* ordered Hg0.5Zn0.5Te in R3m, (11-20) facet, 6.7 Å film: HSEsol IP 5.57 eV
* RbBiO2 in C2/c, (0 0 1) facet, 10.1 Å film: SevenNet-0 (machine-learned potential) surface formation energy 0.27 J/m2
* RuCuAl in F-43m, (1 1 0) facet, 7.9 Å film: PET-OMAD-S (machine-learned potential) surface formation energy 1.63 J/m2
* NdLaTe6 in Amm2: PBE+D3(BJ) mean atomic volume 30.6 Å^3/atom
* InAs, (110) film, about 13 Å thick: r2SCAN calculated lowest direct band-gap energy E_dir 0.911 eV
* hexagonal delafossite ScCuO2, (11-20) facet, 8.1 Å film: r²SCAN+D3(BJ) conduction band minimum below the vacuum level 1.72 eV
* H5P3O10 in P-1: r²SCAN+D3(BJ) mean atomic volume 8.9 Å^3/atom
* B3AlP4 in P-4m2: PBEsol a-axis length 3.324 Å, c 9.787 Å
* Hf2ZrTiO8 in P-42m, neutral Zr_Hf center, 24-atom cell: PBEsol avg. 1NN radial relaxation around the defect (+ outward, − inward) 0.014 Å, maximum change in position of a host atom 0.015 Å
* Te-I, (0001) facet, 11.9 Å film: MS2 conduction band minimum below the vacuum level 5.40 eV; vs expt.: Te (P3121): electron affinity 4.6 eV
* W2MoSi6 in C222: PBE ΔHf -0.32 eV per atom
* altaite (PbTe), In_Pb center, 1 in 16: HSE06 total spin magnetic moment of the cell 1 Bohr magnetons, maximum spin magnetic moment on a single atom 0.222 Bohr magnetons
* SeS5 in P1: PBE0@PBE calculated energy band gap 3.08 eV
* LiTa2S4, neutral V_Ta center in a sheet, 28-atom cell: PBEsol (remark: doubtful) electron work function 5.83 eV
* ZnCdSn2O6 in R3: MACE-MPA-0 (machine-learned potential) arithmetic mean of the Voigt and Reuss shear moduli 35.58 GPa, polycrystalline Young's modulus (Hill) 97.75 GPa, maximum zone-centre vibrational frequency of the computational cell 585.1 1/cm, ΔH_mix relative to CdSnO3 (R-3) and ZnSnO3 (R-3) 7.639 meV per atom, Poisson's ratio (Voigt–Reuss–Hill average) 0.374, longitudinal sound velocity vl (polycrystalline) 5.129 km/s
* MgHfTa2O8 in C2, neutral V_Ta center (site 1 of 2), 24-atom cell: PBE total spin magnetic moment of the cell 5 Bohr magnetons
* ordered Ge0.5Si0.5O2 in Cmmm, (0 1 0) facet, 9.2 Å film: MACE-MPA-0 (machine-learned potential) surface formation energy 1.07 J/m2
* In2Al5AsSb3P3 in Cm: PBEsol harmonic mean of the directional hole effective masses 0.298 m0, ΔH_mix relative to In2Al5AsSb6 (P1) and In2Al5AsP6 (P1) 30.45 meV per atom
* ordered Sn0.5Ge0.5O2 in P2_1/c, (0 1 0) facet, 4.6 Å film: PW91 conduction band minimum below the vacuum level 6.17 eV
* CO2, (0001)-oriented slab, about 8 Å thick: HSE06@PBE conduction band minimum below the vacuum level 3.06 eV
* anatase (TiO2), vanadium-for-Ti substitution, under +0.75% of biaxial strain in the (001) plane, 10% V: PBEsol total spin magnetic moment of the cell 0.993 Bohr magnetons, maximum spin magnetic moment on a single atom 0.760 Bohr magnetons
* wurtzite GaN in P6_3mc: PBE0@PBE calculated energy band gap 3.60 eV; vs expt.: band gap 3.4 eV (wurtzite, at Γ)
* ordered Sn0.125Ge0.875 in Amm2, As_Ge center (site 2 of 5), 7.14% As: r2SCAN a-axis length 4.131 Å, lattice parameter b 8.199 Å, c 11.69 Å, average distance from the dopant site to its 4 nearest neighbors 2.553 Å, ΔV/V (per-atom volumes) 1.649 %
* fcc Pd: PBE longitudinal sound velocity vl (polycrystalline) 4.496 km/s, polycrystalline transverse sound velocity 1.967 km/s, elastic Debye temperature θD 265.6 K; vs expt.: longitudinal speed of sound 4.68 km/s, transverse speed of sound 2.005 km/s (cubic, 0 K), Debye temperature 274 K (low-temperature value)